Calculated properties

Q: What does DFT-PBE give for MnFeNi4Pd2 (P-4m2)?
A: The E_f is -0.09 eV atom⁻¹.